crystal, symmetry, system, functional, greatest distance moved by any host atom [Å]
Ge7Sn, "P-43m, no. 215", "neutral O interstitial, calculated in a cell of 32 atoms", GGA-PBE, 0.468